VP₂O₇ [P2₁/c]; r2SCAN+U; mean Bader atomic volume of vanadium 6.7 Å3; mean Bader atomic volume of phosphorus 2.8 Å3; mean Bader atomic volume of oxygen 15.6 Å3